DFT results

[r2SCAN+rVV10] OH-terminated SiO2(101) (α-cristobalite, single silanols, 4.9 OH nm⁻²), etch step (*O)SiF3 + MeOH(g) → *OH + SiF3(OCH3)(g) (MeOH breaking the last Si-O back bond; once the site has reacted with 2 HF), lateral cell size: 1.63 nm² (remark: not checked against measurements): initial-state adsorption energy Ead (negative for binding) = -0.76 eV, E(separated products) − E(separated reactants) = 0.22 eV, ΔE_rxn (separated reactants → separated products, best site found) = 0.13 eV, E(adsorbed products) − E(separated reactants) = -0.45 eV, E_des of the gaseous product = 0.67 eV
[r2SCAN+rVV10] OH/NH-terminated β-Si3N4(0001) (6.0 OH/nm², 6.0 NH/nm²), etch step (*N)2(*NH)Si(OH) + HF(g) → (*N)2(*NH)SiF + H2O(g) (HF replacing OH, with a neighbouring group of the surface as the proton's relay), lateral cell size: 1.50 nm² (remark: not checked against measurements; the surface is metastable, as it has a lower form): initial-state adsorption energy Ead (negative for binding) = -0.59 eV, E(separated products) − E(separated reactants) = -0.32 eV, E(adsorbed products) − E(separated reactants) = -0.88 eV, E_des of the gaseous product = 0.56 eV
[r2SCAN+rVV10] clean GaAs(001)-β2(2×4), reaction In(CH3)3(g) → In(CH3)2* + CH3* (dissociative adsorption; In(CH3)2 goes to the As atom and CH3 to the Ga atom) at a threefold atom at the trench's edge and the dimer atom that it bears (bare Ga and bare As), 2.55 nm² simulation cell (remark: not checked against measurements): pre-reaction adsorption energy, negative when bound = -0.71 eV, reaction energy from separated reactants to product = -1.91 eV
[HSE06-D3(BJ)//r2SCAN+rVV10] Si(100)-(2×1):Cl with one Cl on each dimer atom, etch step (*Ge)(*Si)(*SiCl)SiCl + Cl2(g) → (*Ge)(*Si)SiCl2 + *SiCl2 (Cl2 breaking the Si-Si dimer bond; Ge in place of one of the site's Si neighbours), in-plane supercell area: 1.18 nm2 (remark: not checked against measurements): binding energy of the reactant on the surface before reaction (negative if bound) = -0.19 eV, reaction energy relative to the separated reactants = -1.58 eV
[HSE06-D3(BJ)//r2SCAN+rVV10] clean InN(0001)-(2×2) with In adatoms, reaction H2(g) → H* + H* (dissociative adsorption; H goes to the In adatom and H to the In rest atom) at an adatom and the nearest rest atom (bare In and bare In), 1.30 nm² simulation cell (remark: not checked against measurements): pre-reaction adsorption energy, negative when bound = -0.16 eV
[HSE06-D3(BJ)//r2SCAN+rVV10] otherwise H-covered Si0.75Ge0.25(001)-2×1, strained to the lattice of Si (−1.0%), reaction Si2H6(g) → SiH3* + SiH3* (dissociative adsorption; SiH3 goes to the Si atom and SiH3 to the Ge atom) at the two atoms of one dimer (bare Si and bare Ge), 2.36 nm² cell (remark: not checked against measurements; one random arrangement of the alloy): pre-reaction adsorption energy, negative when bound = -0.66 eV, reaction energy from separated reactants to product = -2.59 eV
[RPBE//r2SCAN+rVV10] clean Ge(001)-2×1, strained by −1.5% in its plane, reaction Ge2H6(g) → GeH3* + GeH3* (dissociative adsorption; the two halves go to facing atoms of two dimer rows) at whichever two nearby dimer atoms give the lowest path (bare Ge and bare Ge), 2.48 nm² cell (remark: not checked against measurements): pre-reaction adsorption energy, negative when bound = 0.14 eV, reaction energy from separated reactants to product = -0.55 eV, E(product, best site found) − E(separated reactants) = -1.01 eV
[RPBE//r2SCAN+rVV10] otherwise H-covered Si(001)-2×1, with one As atom in the nearest like top site that isn't bonded to the site, reaction Ge2H6(g) → GeH3* + GeH3* (dissociative adsorption) at the two atoms of one dimer (bare Si and bare Si), no H on As, 2.36 nm² cell (remark: not checked against measurements): pre-reaction adsorption energy, negative when bound = 0.21 eV, reaction energy from separated reactants to product = -1.88 eV
[ωB97M-V//r2SCAN+rVV10] Si0.5Ge0.5(100)-(2×1), with one H on each dimer atom, etch step (*Si)2(*SiH)GeH + HF(g) → (*Si)(*SiH)GeHF + *SiH (HF breaking the Ge-Si back bond), at a site where one Ge atom starts bonded to H at 1.54, Si at 2.40, Si at 2.41, Si at 2.44 Å, 1.22 nm² cell (remark: not checked against measurements; one random arrangement of the alloy): binding energy of the reactant on the surface before reaction (negative if bound) = -0.21 eV, reaction energy relative to the separated reactants = 0.28 eV
[r2SCAN+rVV10] otherwise H-covered Si(001) with a (2×1) reconstruction, reaction Si2H6(g) → SiH3* + SiH3* (dissociative adsorption; SiH3 goes to the Si atom and SiH3 to the Ga atom) at the two atoms of one dimer (bare Si and bare Ga), 2.36 nm² simulation cell (remark: not checked against measurements): pre-reaction adsorption energy, negative when bound = -0.46 eV, reaction energy from separated reactants to product = -1.26 eV
[ωB97M-V//r2SCAN+rVV10] (0001)-oriented α-Al2O3 with a hydroxylated surface, 15.3 bridge-bonded OH per nm², reaction O-H* + ZrCl4 → O-ZrCl3* + HCl (first ligand exchange), 1.37 nm² simulation cell (remark: not checked against measurements): pre-reaction adsorption energy, negative when bound = -2.87 eV, reaction energy from separated reactants to separated products, best site found = -2.01 eV
[r2SCAN+rVV10] otherwise H-covered 4H-SiC(0001) with bilayer steps, reaction Si2H6(g) → SiH3* + SiH3* (dissociative adsorption; SiH3 goes to the C atom and SiH3 to the Si atom) at an atom of a step's edge and a top atom bonded to it (bare C and bare Si), 2.62 nm² cell (remark: not checked against measurements): pre-reaction adsorption energy, negative when bound = -0.70 eV, reaction energy from separated reactants to product = -2.59 eV
[r2SCAN+rVV10] bare monoclinic HfO2(001), etch step *Hf + *OH + HBr(g) → *Hf-Br + H2O(g) (HBr turning OH into H2O; once the site has reacted with 1 HBr), 1.06 nm² cell (remark: not checked against measurements; the reference surface relaxed to a lower form; the surface is metastable, as it has a lower form): binding energy of the reactant on the surface before reaction (negative if bound) = -0.68 eV, E_rxn, isolated reactants to isolated products = -0.15 eV, reaction energy to the adsorbed products, referenced to the separated reactants, excluding desorption = -0.61 eV, energy change on desorption of the gaseous product = 0.46 eV
[RPBE//r2SCAN+rVV10] Ge(001) surface with a 2×1 surface unit cell and Cl termination, reaction H2(g) + Cl* → H* + HCl(g) (exchange with a surface group; the two bonds swap partners) at a surface Sn atom next to Ge, 2.56 nm² simulation cell (remark: not checked against measurements): pre-reaction adsorption energy, negative when bound = 0.03 eV, energy of reaction between isolated reactants and isolated products = 0.53 eV, reaction energy to the adsorbed product state, referenced to the separated reactants, before desorption = 0.65 eV, ΔE_des of the gaseous product = -0.12 eV
[ωB97M-V//r2SCAN+rVV10] fluorinated anatase TiO2(001), with 4.7 terminal F per nm², etch step HF(g) → F (on 1 Ti) + H (on 1 O) (HF splitting its H-F bond, starting over Ti and O), in-plane supercell area: 1.28 nm2 (remark: not checked against measurements): binding energy of the reactant on the surface before reaction (negative if bound) = -0.32 eV, reaction energy relative to the separated reactants = -0.88 eV
[RPBE//r2SCAN+rVV10] AlN(000-1) with adsorbed H, reaction Ga(CH3)3(g) + H* → Ga(CH3)2* + CH4(g) (exchange with a surface group; the molecule's C atom bonds to the surface group's H atom, and the rest of the molecule stays on the surface) at a surface N atom, θ(H) = 3/4, in-plane cell area 1.00 nm² (remark: not checked against measurements): pre-reaction adsorption energy, negative when bound = -0.39 eV, energy of reaction between isolated reactants and isolated products = -0.29 eV, reaction energy to the adsorbed product state, referenced to the separated reactants, before desorption = 0.02 eV
[rev-vdW-DF2//r2SCAN+rVV10] fluorinated monoclinic ZrO2(-111), with 18.0 F per nm², etch step *ZrF4 + HF(g) → *ZrF4-F + H (on 1 O) (HF splitting its H-F bond), at a site with one Zr that starts bonded to O at 1.97, O at 1.99, O at 2.24, F at 2.02, F at 2.07, F at 2.16 and F at 2.36 Å, 1.33 nm² cell (remark: not checked against measurements; the surface is metastable, as it has a lower form): initial-state adsorption energy Ead (negative for binding) = -0.62 eV